First-principles data

According to r2SCAN with HSE06 band edges, crystalline Hf3WN4 on a-Al2O3 (remark: a learned potential made the glass; doubtful) has a hole Schottky barrier of 3.422 eV.

At the r2SCAN+rVV10 with HSE06 band edges level, the fcc Co(110)/Bi12SiO20(110) contact (remark: this method failed a lab check: a barrier's change between two metals on one substrate) shows a hole Schottky barrier of 2.03 eV.

According to r2SCAN with HSE06 band edges, crystalline Cr3Ag on amorphous ZrO2 (remark: a learned potential made the glass; doubtful) has a hole Schottky barrier of 3.933 eV.

At the r2SCAN with HSE06 band edges level, Re3Ir on a-Al2O3 (remark: a learned potential made the glass; doubtful) shows a hole Schottky barrier of 3.947 eV.